First-principles data

## rhombohedral CaMgSc4O8 (R3m), Ba_Ca, substituted fraction x = 1/4
HSE results
energy of substitution: 3.27 eV

## monoclinic Lu2SiO5 (P21/c), Se_O (site 2 of 5), substituted fraction x = 1/20
GGA-PBEsol results
energy of substitution: 4.55 eV

## rhombohedral Cd5HgSe6 (R3), Bi_Se (site 3 of 4), substituted fraction x = 1/12
GGA-PBEsol results
energy of substitution: 2.46 eV

## orthorhombic NaNb3O8 (Pmmn), Hf_Nb (4-fold site), substituted fraction x = 1/12
MACE-MPA-0+D3(BJ) (machine-learned potential) results
energy of substitution: -1.55 eV